| formula | space group | case | method | result |
|---|---|---|---|---|
| Os2Si3 | P-4c2, #116 | - | GGA-PBEsol | hole mass (harmonic mean over directions) 0.297 m_e |
| ZrTiVSi3 | Amm2, #38 | - | GGA-PBEsol | volume 15 Å³ per atom |
| PtPdSn2 | P-3m1, #164 | - | PET-OMat-S (machine-learned potential) | bulk modulus 108 GPa |
| Pb2ZrGeN4 | Cm | -2% biaxial strain in the (100) plane | PET-MAD-S 1.6 (machine-learned potential) | energy relative to the unstrained cell 5.891 meV/atom; mean in-plane stress, positive in tension -2.939 GPa |